DFT results

Q: What does GGA-PBEsol give for VO2 [I4/mmm, #139] (FM state)?
A: The formation energy is -2.36 eV/atom.
As measured, V2O4 (α, P21/c) has a formation enthalpy of -341.1 kcal/mol (298 K).

Q: What does GGA-PBE give for Sr3SnTi2O9 [P4/mmm, #123]?
A: The formation energy is -2.80 eV/atom.